First-principles data

We ran r²SCAN on B2 RuZr(210) surface and found that its surface energy per unit area is 2.47 J m⁻². We ran r²SCAN on monoclinic Ni3HfGe2(001) surface (space group #12) and found that its surface energy per unit area is 1.90 J m⁻².